Simulation summary

alpha-quartz SiO2, Si-site As neighboring O-site C, charge 0, spin 1/2, about C1 symmetry, nucleus: O with 1 Si at 1.61 Å and 1 As at 1.79 Å, 2.67 Å from the atom with the most spin; hybrid DFT (HSE06); net p spin on the atom (in its PAW sphere): 0.013 electrons
monoclinic HfO2 (space group P21/c, monoclinic), Hf-site Ru, charge +2, spin 1, about C1 symmetry, nucleus: O with 1 Ru at 2.11 Å, 3 Hf at 2.21 to 2.29 Å and 2 O at 2.38 to 2.39 Å, 2.11 Å from the atom with the most spin; hybrid DFT (HSE06); net p spin on the atom (in its PAW sphere): -0.045 electrons
beta-Si3N4, N-site P, charge +1, spin 1/2, on the N site with 3 Si at a mean 1.73 Å, about C3h symmetry, nucleus: N with 3 Si at 1.71 to 1.74 Å, 2.99 Å from the atom with the most spin, mean of 6 alike; hybrid DFT (HSE06) (remark: this charge is never the stable one); net p spin on the atom (in its PAW sphere): 0.007 electrons
monoclinic ZrO2 (space group P21/c, monoclinic), interstitial O, charge -1, spin 1/2, about C1 symmetry, nucleus: O with 1 O at 2.04 Å and 3 Zr at 2.10 to 2.21 Å, 2.04 Å from the atom with the most spin; hybrid DFT (HSE06) (remark: this charge is never the stable one); net p spin on the atom (in its PAW sphere): 0.336 electrons